Calculated properties

* a-SiO2/largely crystalline HfO2 with a dipole layer of mixed oxide, 75% Lu plus 25% Gd: DFT (r2SCAN) (remark: a learned potential made the glass) ΔVt -0.373 V, additional thickness 2.473 angstrom, formation energy per cation from the crystalline oxide 0.120 eV
* YSn3 on GaN(0001): DFT (r2SCAN) interface energy E_int 0.39 J m-2